DFT results

## tetragonal NbTe4 in P4/mcc
HSE06 results
computed band gap: 0.00 eV
experiment: band gap 0 eV (metallic, no gap)